DFT results

DD-PBE0 on HSE06 geometries gives an Al$_\text{Ti}$ center in rutile (titanium(IV) oxide) (charge 0, spin 1/2, about C1 symmetry, nucleus: O with 2 Ti at 1.92 to 1.94 Å and 1 Al at 1.94 Å, 2.7 Å from the atom with the most spin) an isotropic ¹⁷O hyperfine coupling a of -4.91 MHz, an axial ¹⁷O hyperfine coupling b (A∥ = a + 2b) of -5.08 MHz and a net spin on the atom (in its Voronoi cell) of 0.029 electrons.